Simulation summary

YIn2N3 (Immm), on the lattice of YSc2N3
functional: DFT-PBE
calculated band gap: 0.67 eV